Calculated properties

## OH-terminated α-cristobalite SiO₂(101) with 4.9 OH nm⁻² as single silanols, reaction O-W(NtBu)2(NMe2)* + NH2 → O-W(NtBu)2(NMeCH2)* + NH3 (hydrogen abstraction by a radical; following O-H* + W(NtBu)2(NMe2)2 → O-W(NtBu)2(NMe2)* + HNMe2; the grafted W is bonded to one O of the surface), 1.63 nm² supercell
r2SCAN+rVV10 results
energy of the slab's highest occupied state with respect to vacuum prior to reaction: -5.58 eV
vacuum-aligned lowest empty level of the slab before the surface reaction: -1.39 eV
change in the slab's outward dipole per supercell on going from the initial surface to the saddle point: -0.20 e Å